Calculated properties

Zr₂Fe₃Al [#194] by r2SCAN => calculated density 6.83 g/cc, energy above the convex hull of competing phases -8 meV atom⁻¹, cohesive energy (E_coh) 5.14 eV per atom, total density of states (TDOS) at EF 0.57 per eV per atom
BaCdTiTe4 [Ama2] by r2SCAN+rVV10 => calculated density 5.29 g/cc, energy above the convex hull of competing phases 83 meV atom⁻¹, cohesive energy (E_coh) 3.67 eV per atom
RbSc₄Zr₃N₈ [#166] by r2SCAN => calculated density 5.31 g/cc, energy above the convex hull of competing phases 18 meV atom⁻¹, cohesive energy (E_coh) 6.41 eV per atom, total density of states (TDOS) at EF 0.08 per eV per atom
Li2PbO3 [C2/c] by r2SCAN => calculated density 6.97 g/cc, energy above the convex hull of competing phases -36 meV atom⁻¹, cohesive energy (E_coh) 4.00 eV per atom
CaB₆ [#221] by r2SCAN+rVV10 => calculated density 2.47 g/cc, energy above the convex hull of competing phases -136 meV atom⁻¹, cohesive energy (E_coh) 6.19 eV per atom [lab value: density 2.45 g/cm³]
bixbyite In2O3 [Ia-3] by r2SCAN+rVV10 => calculated density 7.10 g/cc, cohesive energy (E_coh) 4.68 eV per atom [lab value: density 7.18 g/cm³ (cubic, 298 K), cohesive energy 2152 kJ/mol (cubic, atomization energy at 0 K)]
ScAl₃O₆ [#33] by r2SCAN => calculated density 3.76 g/cc, energy above the convex hull of competing phases 34 meV atom⁻¹, cohesive energy (E_coh) 6.60 eV per atom
K₂O₂ [#64] by r2SCAN => calculated density 2.44 g/cc, cohesive energy (E_coh) 3.03 eV per atom [lab value: density 2.4 g/cm³]
NaRuSi [P4/nmm] by r2SCAN => calculated density 4.34 g/cc, cohesive energy (E_coh) 4.35 eV per atom, total density of states (TDOS) at EF 0.383 per eV per atom
CdZnHf₄N₃ [#156] by r2SCAN => calculated density 12.00 g/cc, energy above the convex hull of competing phases 81 meV atom⁻¹, cohesive energy (E_coh) 5.98 eV per atom, total density of states (TDOS) at EF 0.35 per eV per atom
Zr₃N₄ [#62] by r2SCAN => calculated density 6.30 g/cc, energy above the convex hull of competing phases -28 meV atom⁻¹, cohesive energy (E_coh) 6.98 eV per atom [lab value: Zr3N4 (cubic (c-Zr3N4), I-43d): density 7.15 g/cm³]
Nb₃Mo₃Te₈ [#146] by r2SCAN+rVV10 => calculated density 7.14 g/cc, energy above the convex hull of competing phases 65 meV atom⁻¹, cohesive energy (E_coh) 4.53 eV per atom, total density of states (TDOS) at EF 0.46 per eV per atom